Computed values

crystal & space group & case & method & remark & result \\
\hline
wurtzite GaN & P63mc & P on N's site next to P on N's site, in its lowest form at each charge & HSE06 & not checked against measurements & hydrostatic strain-induced shift in formation energy for charge state q = +2 at ΔV/V = -1.5%, with E$_F$ at the valence band maximum 506 meV; hydrostatic strain-induced shift in formation energy for charge state q = +2 at ΔV/V = +1.5%, with E$_F$ at the valence band maximum -496 meV; strain-induced shift in formation energy under -2% in-plane biaxial strain on (001), q = +2, E$_F$ = E$_{VBM}$ 834 meV; strain-induced shift in formation energy under +2% in-plane biaxial strain on (001), q = +2, E$_F$ = E$_{VBM}$ -580 meV; strain-induced shift in formation energy for the lowest-energy defect orientation, uniaxial stress along [100], -1% strain, q = +2, E$_F$ = E$_{VBM}$ 46 meV; strain-induced shift in formation energy for the lowest-energy defect orientation, uniaxial stress along [100], +1% strain, q = +2, E$_F$ = E$_{VBM}$ -154 meV \\
Si & - & complex formed by the fluorine interstitial and a substitutional indium dopant (F$_{i}$–In$_{Si}$), ground-state configuration in each charge state & HSE06 & - & formation energy change ΔE$_{form}$ of the defect in charge state 0 for a -1.5% hydrostatic change in cell volume 218 meV; formation energy change ΔE$_{form}$ of the defect in charge state 0 for a +1.5% hydrostatic change in cell volume -215 meV; formation energy shift for q = 0 under -2% in-plane biaxial strain on (001), energetically preferred orientation 334 meV; strain-induced shift in formation energy for the lowest-energy defect orientation, uniaxial stress along [110], -1% strain, q = 0 51 meV \\
beta-Si3N4 & P63/m & Hg on Si's site, in its lowest form at each charge & HSE06 & not checked against measurements & hydrostatic strain-induced shift in formation energy for charge state q = -2 at ΔV/V = -1.5%, with E$_F$ at the valence band maximum 417 meV; hydrostatic strain-induced shift in formation energy for charge state q = -2 at ΔV/V = +1.5%, with E$_F$ at the valence band maximum -414 meV; strain-induced shift in formation energy under -2% in-plane biaxial strain on (001), q = -2, E$_F$ = E$_{VBM}$ 758 meV; strain-induced shift in formation energy under +2% in-plane biaxial strain on (001), q = -2, E$_F$ = E$_{VBM}$ -824 meV; strain-induced shift in formation energy for the lowest-energy defect orientation, uniaxial stress along [100], -1% strain, q = -2, E$_F$ = E$_{VBM}$ 23 meV; strain-induced shift in formation energy for the lowest-energy defect orientation, uniaxial stress along [100], +1% strain, q = -2, E$_F$ = E$_{VBM}$ -162 meV \\
zircon-type HfSiO$_4$ & - & complex formed by an oxygen vacancy and boron substituting for silicon (V$_{O}$–B$_{Si}$), ground-state configuration in each charge state & HSE06 & the supercell may bias an open shell's anisotropy; not checked against measurements & hydrostatic strain-induced shift in formation energy for charge state q = +2 at ΔV/V = -1.5%, with E$_F$ at the valence band maximum -34 meV; hydrostatic strain-induced shift in formation energy for charge state q = +2 at ΔV/V = +1.5%, with E$_F$ at the valence band maximum 11 meV; strain-induced shift in formation energy under -2% in-plane biaxial strain on (001), q = +2, E$_F$ = E$_{VBM}$ -68 meV; strain-induced shift in formation energy under +2% in-plane biaxial strain on (001), q = +2, E$_F$ = E$_{VBM}$ -28 meV; strain-induced shift in formation energy for the lowest-energy defect orientation, uniaxial stress along [100], -1% strain, q = +2, E$_F$ = E$_{VBM}$ -76 meV; strain-induced shift in formation energy for the lowest-energy defect orientation, uniaxial stress along [100], +1% strain, q = +2, E$_F$ = E$_{VBM}$ -79 meV \\
ZnGaInO$_4$ & P2/m & complex formed by lithium substituting for zinc and hafnium substituting for indium (Li$_{Zn}$–Hf$_{In}$), ordered cation arrangement, most stable geometry at each charge q & HSE06 & the pair may not be bound; the supercell may bias an open shell's anisotropy; not checked against measurements & hydrostatic strain-induced shift in formation energy for charge state q = +2 at ΔV/V = -1.5%, with E$_F$ at the valence band maximum 46 meV; hydrostatic strain-induced shift in formation energy for charge state q = +2 at ΔV/V = +1.5%, with E$_F$ at the valence band maximum -55 meV; strain-induced shift in formation energy under -2% in-plane biaxial strain on (001), q = +2, E$_F$ = E$_{VBM}$ -183 meV; change in defect formation energy at -1% strain under uniaxial stress along [100], charge state +2, Fermi level at the VBM 1 meV; change in defect formation energy at +1% strain under uniaxial stress along [100], charge state +2, Fermi level at the VBM -3 meV \\
4H-SiC & - & complex formed by the fluorine interstitial and fluorine substituting for carbon (F$_{i}$–F$_{C}$), ground-state configuration in each charge state & HSE06 & not checked against measurements & hydrostatic strain-induced shift in formation energy for charge state q = +1 at ΔV/V = -1.5%, with E$_F$ at the valence band maximum 242 meV; hydrostatic strain-induced shift in formation energy for charge state q = +1 at ΔV/V = +1.5%, with E$_F$ at the valence band maximum -236 meV; strain-induced shift in formation energy under -2% in-plane biaxial strain on (001), q = +1, E$_F$ = E$_{VBM}$ 619 meV; strain-induced shift in formation energy under +2% in-plane biaxial strain on (001), q = +1, E$_F$ = E$_{VBM}$ -524 meV; strain-induced shift in formation energy for the lowest-energy defect orientation, uniaxial stress along [100], -1% strain, q = +1, E$_F$ = E$_{VBM}$ 130 meV; strain-induced shift in formation energy for the lowest-energy defect orientation, uniaxial stress along [100], +1% strain, q = +1, E$_F$ = E$_{VBM}$ -109 meV \\
GaP & - & complex formed by a phosphorus vacancy and silicon substituting for gallium (V$_{P}$–Si$_{Ga}$), ground-state configuration in each charge state & HSE06 & not checked against measurements & formation energy change ΔE$_{form}$ of the defect in charge state 0 for a -1.5% hydrostatic change in cell volume -132 meV; formation energy change ΔE$_{form}$ of the defect in charge state 0 for a +1.5% hydrostatic change in cell volume 113 meV; formation energy shift for q = 0 under +2% in-plane biaxial strain on (001), energetically preferred orientation 47 meV; strain-induced shift in formation energy for the lowest-energy defect orientation, uniaxial stress along [110], -1% strain, q = 0 -178 meV; strain-induced shift in formation energy for the lowest-energy defect orientation, uniaxial stress along [110], +1% strain, q = 0 -19 meV \\
monoclinic HfO2 & P21/c & interstitial H, in its lowest form at each charge & HSE06 & not checked against measurements & hydrostatic strain-induced shift in formation energy for charge state q = +1 at ΔV/V = -1.5%, with E$_F$ at the valence band maximum 2 meV; hydrostatic strain-induced shift in formation energy for charge state q = +1 at ΔV/V = +1.5%, with E$_F$ at the valence band maximum -26 meV; strain-induced shift in formation energy under -2% in-plane biaxial strain on (001), q = +1, E$_F$ = E$_{VBM}$ 40 meV; strain-induced shift in formation energy under +2% in-plane biaxial strain on (001), q = +1, E$_F$ = E$_{VBM}$ -72 meV; change in defect formation energy at -1% strain under uniaxial stress along [100], charge state +1, Fermi level at the VBM -23 meV; change in defect formation energy at +1% strain under uniaxial stress along [100], charge state +1, Fermi level at the VBM 16 meV \\
C & Fd$\bar{3}$m & boron interstitial (B$_{i}$), ground-state configuration in each charge state & HSE06 & a doubtful state & formation energy change ΔE$_{form}$ of the defect in charge state 0 for a -1.5% hydrostatic change in cell volume 501 meV; formation energy change ΔE$_{form}$ of the defect in charge state 0 for a +1.5% hydrostatic change in cell volume -491 meV; formation energy shift for q = 0 under -2% in-plane biaxial strain on (001), energetically preferred orientation 686 meV; formation energy shift for q = 0 under +2% in-plane biaxial strain on (001), energetically preferred orientation -1466 meV; strain-induced shift in formation energy for the lowest-energy defect orientation, uniaxial stress along [110], -1% strain, q = 0 148 meV; strain-induced shift in formation energy for the lowest-energy defect orientation, uniaxial stress along [110], +1% strain, q = 0 -499 meV \\
α-Al$_2$O$_3$ & R$\bar{3}$c & nickel interstitial (Ni$_{i}$), ground-state configuration in each charge state & HSE06 & not checked against measurements & formation energy change ΔE$_{form}$ of the defect in charge state 0 for a -1.5% hydrostatic change in cell volume 290 meV; formation energy change ΔE$_{form}$ of the defect in charge state 0 for a +1.5% hydrostatic change in cell volume -287 meV; strain-induced shift in formation energy under -2% in-plane biaxial strain on (001), charge state q = 0 459 meV; strain-induced shift in formation energy under +2% in-plane biaxial strain on (001), charge state q = 0 -518 meV; strain-induced shift in formation energy for the lowest-energy defect orientation, uniaxial stress along [100], -1% strain, q = 0 68 meV; strain-induced shift in formation energy for the lowest-energy defect orientation, uniaxial stress along [100], +1% strain, q = 0 -100 meV \\
W & - & substitutional ruthenium dopant (Ru$_{W}$) & PBEsol & this method missed its lab check & formation energy relative to the unstrained crystal at -1.5% hydrostatic volume strain -60 meV; formation energy relative to the unstrained crystal at +1.5% hydrostatic volume strain 56 meV; ΔE$_f$ at -2% biaxial strain in the (110) plane -116 meV; ΔE$_f$ at +2% biaxial strain in the (110) plane 69 meV; ΔE$_f$ at -1% strain under uniaxial stress along [100] -24 meV; ΔE$_f$ at +1% strain under uniaxial stress along [100] 11 meV \\
bixbyite In$_2$O$_3$ & - & yttrium substituting for indium (Y$_{In}$), ground-state configuration in each charge state & HSE06 & not checked against measurements & formation energy change ΔE$_{form}$ of the defect in charge state 0 for a -1.5% hydrostatic change in cell volume 75 meV; formation energy change ΔE$_{form}$ of the defect in charge state 0 for a +1.5% hydrostatic change in cell volume -72 meV; formation energy shift for q = 0 under -2% in-plane biaxial strain on (001), energetically preferred orientation 86 meV; formation energy shift for q = 0 under +2% in-plane biaxial strain on (001), energetically preferred orientation -116 meV; strain-induced shift in formation energy for the lowest-energy defect orientation, uniaxial stress along [110], -1% strain, q = 0 -1 meV; strain-induced shift in formation energy for the lowest-energy defect orientation, uniaxial stress along [110], +1% strain, q = 0 -32 meV \\
alpha-quartz SiO$_2$ & P3$_2$21 & iron substituting for silicon (Fe$_{Si}$), ground-state configuration in each charge state & HSE06 & the supercell may bias an open shell's anisotropy; not checked against measurements & hydrostatic strain-induced shift in formation energy for charge state q = +1 at ΔV/V = -1.5%, with E$_F$ at the valence band maximum -14 meV; hydrostatic strain-induced shift in formation energy for charge state q = +1 at ΔV/V = +1.5%, with E$_F$ at the valence band maximum 19 meV; strain-induced shift in formation energy under -2% in-plane biaxial strain on (001), q = +1, E$_F$ = E$_{VBM}$ -46 meV; strain-induced shift in formation energy under +2% in-plane biaxial strain on (001), q = +1, E$_F$ = E$_{VBM}$ 40 meV; strain-induced shift in formation energy for the lowest-energy defect orientation, uniaxial stress along [100], -1% strain, q = +1, E$_F$ = E$_{VBM}$ -15 meV; strain-induced shift in formation energy for the lowest-energy defect orientation, uniaxial stress along [100], +1% strain, q = +1, E$_F$ = E$_{VBM}$ 13 meV \\
B20 CoSi & P213 & Rh on Co's site & PBEsol & not checked against measurements & formation energy relative to the unstrained crystal at -1.5% hydrostatic volume strain 119 meV; formation energy relative to the unstrained crystal at +1.5% hydrostatic volume strain -113 meV; ΔE$_f$ at -2% biaxial strain in the (001) plane 205 meV; ΔE$_f$ at +2% biaxial strain in the (001) plane -172 meV; ΔE$_f$ at -1% strain under uniaxial stress along [100] 35 meV; ΔE$_f$ at +1% strain under uniaxial stress along [100] -32 meV \\
monoclinic Ga$_2$O$_3$ & - & lithium interstitial (Li$_{i}$), ground-state configuration in each charge state & HSE06 & not checked against measurements & hydrostatic strain-induced shift in formation energy for charge state q = +1 at ΔV/V = -1.5%, with E$_F$ at the valence band maximum 98 meV; hydrostatic strain-induced shift in formation energy for charge state q = +1 at ΔV/V = +1.5%, with E$_F$ at the valence band maximum -92 meV; strain-induced shift in formation energy under -2% in-plane biaxial strain on (001), q = +1, E$_F$ = E$_{VBM}$ 318 meV; strain-induced shift in formation energy under +2% in-plane biaxial strain on (001), q = +1, E$_F$ = E$_{VBM}$ -168 meV; change in defect formation energy at -1% strain under uniaxial stress along [100], charge state +1, Fermi level at the VBM 91 meV; change in defect formation energy at +1% strain under uniaxial stress along [100], charge state +1, Fermi level at the VBM -90 meV \\
AlN & - & sulfur substituting for nitrogen (S$_{N}$), ground-state configuration in each charge state & HSE06 & not checked against measurements & hydrostatic strain-induced shift in formation energy for charge state q = +1 at ΔV/V = -1.5%, with E$_F$ at the valence band maximum 244 meV; hydrostatic strain-induced shift in formation energy for charge state q = +1 at ΔV/V = +1.5%, with E$_F$ at the valence band maximum -238 meV; strain-induced shift in formation energy under -2% in-plane biaxial strain on (001), q = +1, E$_F$ = E$_{VBM}$ 311 meV; strain-induced shift in formation energy under +2% in-plane biaxial strain on (001), q = +1, E$_F$ = E$_{VBM}$ -292 meV; strain-induced shift in formation energy for the lowest-energy defect orientation, uniaxial stress along [100], -1% strain, q = +1, E$_F$ = E$_{VBM}$ 48 meV; strain-induced shift in formation energy for the lowest-energy defect orientation, uniaxial stress along [100], +1% strain, q = +1, E$_F$ = E$_{VBM}$ -51 meV \\